DFT results

| Crystal | Case | Functional | Remark | Result |
|---|---|---|---|---|
| isolated slab with 8 metal-atom layers built from bulk ferroelectric Pca21 HfO2 in the (011) orientation | polar axis ∥ c, biaxial strain ε = -3%, 1 × (OH⁻ on the +P face, H⁺ on the −P face) added per 35 Å² surface cell | r²SCAN+rVV10 | not checked against measurements; it may have no barrier to the lower form; only metastable | effective coordination number in cation layer 1 (counted from the polarization's positive face) 5.5; effective coordination number in cation layer 2 (counted from the polarization's positive face) 6.5; effective coordination number in cation layer 3 (counted from the polarization's positive face) 6.8; effective coordination number in cation layer 4 (counted from the polarization's positive face) 6.7; effective coordination number in cation layer 5 (counted from the polarization's positive face) 6.8; effective coordination number in cation layer 6 (counted from the polarization's positive face) 6.8 |
| substrate-free ZrO2 film 5 cation layers thick, cut parallel to the (-111) plane of the monoclinic P21/c crystal | H2O uptake: 6 per 44 Å² per face | r²SCAN+rVV10 | not checked against measurements | effective coordination number in cation layer 1 (counted from the surface, mean of both faces) 6.8; effective coordination number in cation layer 2 (counted from the surface, mean of both faces) 6.7; effective coordination number in cation layer 3 (counted from the surface, mean of both faces) 6.7 |
| isolated slab with 5 metal-atom layers built from bulk ferroelectric Pca21 Hf0.5Zr0.5O2 in the (111) orientation | Ps along c, interleaved Hf and Zr atomic layers, each surface carrying 1 H2O and the positive one donating 1 H⁺ to the negative one, counts per 45 Å² cell | r²SCAN+rVV10 | not checked against measurements | effective coordination number in cation layer 1 (counted from the polarization's positive face) 6.0; effective coordination number in cation layer 2 (counted from the polarization's positive face) 6.7; effective coordination number in cation layer 3 (counted from the polarization's positive face) 6.8; effective coordination number in cation layer 4 (counted from the polarization's positive face) 6.8; effective coordination number in cation layer 5 (counted from the polarization's positive face) 6.3 |